Computed values

HSEsol predicts that B2 GdCu(110) (12.2-Å-thick slab) has a workfunction of 3.2 eV. DFT-PBEsol predicts that the (100) surface of In5P2AsSb2 in Imm2 (6.5 Å film) has an IP of 4.9 eV. DFT-r2SCAN predicts that a (100)-oriented surface of WRuNi2 intermetallic in I-4m2 (7.4-Å-thick slab) has a surface formation energy of 3.1 J/m2. OFR2 predicts that the (11-20) surface of SrZn3 in R-3m (8.6 Å film) has a workfunction of 3.4 eV. r²SCAN+rVV10 predicts that SnBiSe3 in R-3 has a strong-absorption onset (α = 10 μm⁻¹) of 1.531 eV, a reflectivity at 589 nm of 39.56 %, a n at 589 nm of 4.213, an extinction coefficient κ (λ = 589 nm) of 0.842, a n at 193 nm of 1.428 and an extinction coefficient κ (λ = 193 nm) of 1.815. DFT-r2SCAN gives CaHOAt(010) in C2/m (6.2-Å-thick slab) a surface formation energy of 0.4 J/m2. DFT-HSE06 gives neutral v_In in Ru2InSn intermetallic in P4/mmm (32-atom supercell, referenced to the pure elements) (remark: doubtful: it includes the strain energy of another functional's geometry) a defect formation enthalpy ΔHf of 3.6 eV. DFT-r2SCAN gives As_Pt in L10 CoPt (1 of 16 replaced) an electronic DOS in a window of about ±0.4 eV centered on the Fermi energy of 0.777 states/eV per atom, a DOS spin polarization near EF of -65.08 %, a net spin magnetisation per cell of 38.37 μ_B and a maximum site-projected spin moment of 2.186 μ_B.